Computed values

[B2GP-PLYP-D3(BJ)//ωB97X-D3(BJ)] gas-phase ion-pair dissociation e⁻ + MoOS → MoO⁺ + S⁻ + e⁻ (remark: not checked against measurements; a ground state's spin is unsure): thermochemical threshold at 0 K = 10.39 eV
[r2SCAN-D4//ωB97X-D3(BJ)] the gas-phase dissociative ionization e⁻ + Rh(C5Me5)(CO)2 → Rh(C5Me5)(CO)⁺ + CO + 2 e⁻ (remark: not checked against measurements): thermochemical threshold at 0 K = 8.47 eV
[PBE0-D3(BJ)//ωB97X-D3(BJ)] the gas-phase dissociative electron attachment e⁻ + GaCl2(AsH3) → GaCl(AsH3)⁻ + Cl (remark: not checked against measurements): thermochemical threshold at 0 K = 2.03 eV
[ωB97M-V//ωB97X-D3(BJ)] gas-phase dissociative electron attachment e⁻ + Te(iPr)Cl → TeCl⁻ + iPr (remark: not checked against measurements): thermochemical threshold at 0 K = -0.23 eV